DFT results

Within DFT-HSE06, Si on Ga's site with added H near the interface of Al2O3 on GaN(0001) (3.5 Å inside GaN from interface 1, Al2O3/GaN on the (0001) Ga face) (remark: one site in one model; not checked against measurements) is found to have a binding energy (positive if bound) relative to a free H atom (Fermi level at the CBM of GaN) of 1.24 eV.